rhombohedral Li7 Nb1 O6 (space group R3), +2% biaxial strain in the (0001) plane, other dimensions held by GGA-PBEsol -> mean nearest-neighbour distance 1.950 Å, shortest Nb–neighbor distance in the first coordination shell 1.986 Å, longest Nb–X distance (X = first-shell neighbor) 2.046 Å